DFT results

Q: What does r2SCAN give for Ni-site S in the Σ5 (210)/[001] symmetric tilt GB of NiAl with the CsCl structure (2.73 solute atoms/nm²) (remark: the solute changed the boundary's structure)?
A: The closest S-Ni approach is 2.19 angstrom, the closest S-Al approach is 2.29 angstrom, the Bader charge on the sulfur solute is -1.52 e and the expansion normal to the boundary relative to the clean boundary is 0.21 angstrom.